crystal; symmetry; case; method; result
monoclinic Sc4Mo5C9; C2/m, #12; -; r²SCAN; "density 6.42 g/cm³; energy above competing phases 42 meV/atom; cohesive energy 6.65 eV/atom; states at Fermi level 0.39 per eV per atom"
tetragonal Cs2AgGaBr4Cl2; I4/mmm, #139; -; r²SCAN+rVV10; energy of formation -1.44 eV/atom
hexagonal TaCrGe; P-62m, #189; (10-11) surface plane; r²SCAN; surface energy 2.18 J/m2
Bi2Nb3Te5; I-43m; temperature: 600, bands: hse06, carriers: electrons, doping: 19; perturbation theory (r²SCAN); electronic permittivity, as AMSET was given it 24.6
phenakite-type Be2GeO4; -; -; a learned potential, quasi-harmonic to first order, on a structure that the potential relaxed and DFT didn't; "mean linear thermal expansion at 300 K by a learned potential 2.7 10⁻⁶/K; mean linear thermal expansion from 300 to 1000 K by a learned potential 5.2 10⁻⁶/K; mean Grüneisen parameter at 300 K by a learned potential 0.55; thermal pressure coefficient at 300 K by a learned potential 1.42 MPa/K; thermal expansion along a at 300 K by a learned potential 2.5 10⁻⁶/K; thermal expansion along b at 300 K by a learned potential 2.5 10⁻⁶/K"
hexagonal Sc2NS; P6_3/mmc, #194; spin-orbit: if heavy; r²SCAN; "phonon-limited resistivity at 300 K along the best direction 18.98 μΩ cm; ratio of the highest to the lowest resistivity by direction 8.44; phonon-limited resistivity at 77 K by Ziman's formula in r2SCAN, with any correction for spin-orbit coupling 1.35 μΩ cm; rise of the phonon-limited resistivity with temperature at 300 K in r2SCAN, with any correction for spin-orbit coupling 0.450 % per K; Drude lifetime of the electrons at 300 K in r2SCAN, with any correction for spin-orbit coupling 12.3 fs; plasma energy in r2SCAN, with any correction for spin-orbit coupling 3.85 eV"
Rb2BrCl5; P21/m; -; r²SCAN+rVV10; "change of the mean refractive index with pressure 48.65 10⁻³ per GPa; largest stress-optic coefficient 86.9 per TPa; largest acousto-optic figure of merit for longitudinal sound 106.78 10⁻¹⁵ s³/kg; largest Brillouin figure n⁷p²/ρv 1573.5 10⁻⁹ m² s/kg"
LiTiB4; P6/mmm; -; r²SCAN; net moment 0.00 μB/atom